First-principles data

Q: What does RPBE on rescaled r2SCAN geometries give for O bound to the B vacancy in tantalum diboride (P6/mmm) (O coordinated by 1 B) (remark: not checked against measurements; the real crystal is probably full of vacancies, unlike this ideal one)?
A: The interstitial O–vacancy binding energy without zero-point correction (positive = attractive) is 0.57 eV and the zero-point-corrected vacancy binding energy E_bind of interstitial O (ZPE from r2SCAN, positive when binding is favorable) is 0.60 eV.

Q: What does PBEsol on rescaled r2SCAN geometries give for O bound to the Si vacancy in nickel monosilicide (Pnma) (O with 1 Si and 3 Ni neighbors) (remark: not checked against measurements)?
A: The interstitial O–vacancy binding energy without zero-point correction (positive = attractive) is 1.10 eV and the zero-point-corrected vacancy binding energy E_bind of interstitial O (ZPE from r2SCAN, positive when binding is favorable) is 1.11 eV.

Q: What does PBEsol on rescaled r2SCAN geometries give for O trapped at a vacancy of N in Ti2AlN (P63/mmc) (O next to 6 Ti) (remark: not checked against measurements)?
A: The interstitial O–vacancy binding energy without zero-point correction (positive = attractive) is 2.55 eV and the zero-point-corrected vacancy binding energy E_bind of interstitial O (ZPE from r2SCAN, positive when binding is favorable) is 2.55 eV.